Al2(CN2)3 (R-3c); r²SCAN; ΔH_f -0.5 eV atom⁻¹
indium manganite (P6_3/mmc); r²SCAN (remark: the magnetic order is undecided); magnetic moment per atom 0.0 μB per atom